Q: What does GGA-PBE give for gold substituting for palladium in Al3Pd2 (space group C2/m) (-1.5% (11-20) epitaxial strain, dopant fraction 1/12) (remark: doubtful: it includes the strain energy of another functional's geometry)?
A: The energy of substitution is 0.91 eV.

Q: What does SevenNet-l3i5 (machine-learned potential) give for bromine substituting for tellurium in rock-salt PbTe (1 out of 16)?
A: The energy of substitution is -0.66 eV.

Task: estimate the r²SCAN result for As substituting for Si in Ta2Si (space group I4/mcm) (1 in 8).
Answer: energy of substitution 0.91 eV

Task: estimate the rev-vdW-DF2 result for lead substituting for antimony (site 2 of 2) in GeBi2Sb2Te7 (space group P3m1) (1 out of 6).
Answer: energy of substitution -0.14 eV

Q: What does r²SCAN give for bismuth substituting for tin in SnSSe (space group I41md) (1 out of 8)?
A: The energy of substitution is 1.07 eV.

Q: What does PBE+D3(BJ) give for cesium substituting for rubidium in vacancy-ordered double perovskite Rb2TeBr6 (space group Fm-3m) (1 out of 8) (remark: doubtful: it includes the strain energy of another functional's geometry)?
A: The energy of substitution is -0.22 eV.

Q: What does SevenNet-0 (machine-learned potential) give for Al substituting for Si in Si4Ge3C (space group P-43m) (1 in 16)?
A: The energy of substitution is -0.14 eV.

Q: What does PET-OMat-S (machine-learned potential) give for selenium substituting for sulfur (site 2 of 4) in Zn5S4Te (space group Cm) (1 out of 12)?
A: The energy of substitution is 0.19 eV.

Q: What does SevenNet-0 (machine-learned potential) give for nitrogen substituting for oxygen (next to 2 Zr) in TiZrBa2O6 (space group P4mm) (1 out of 24)?
A: The energy of substitution is 5.11 eV.

Task: estimate the revPBE result for fluorine substituting for oxygen in rutile-type IrO2 (1 out of 16).
Answer: energy of substitution 0.22 eV

Q: What does GGA-PBEsol give for chlorine substituting for oxygen (site 2 of 3) in Al2InScO6 (space group P-3m1) (1 out of 24)?
A: The energy of substitution is 5.25 eV.

Task: estimate the r²SCAN+rVV10 result for niobium substituting for titanium in TiHf2C3 (space group P-3m1) (1 out of 4) (remark: doubtful: it includes the strain energy of another functional's geometry).
Answer: energy of substitution 0.28 eV